Computed values

Task: estimate the r²SCAN result for tetragonal Pd6AgSn intermetallic (P4/mmm).
Answer: real part of the dielectric function at 633 nm -7.8 and imaginary part of the relative permittivity at 633 nm 19